DFT results

crystal  symmetry  method  calculated band gap [eV]
C18H10Cl2N2  P2_1/c  DD-r2SCANH  4.0
MnFeAu4Ga2  P4/mmm  HISS  0.0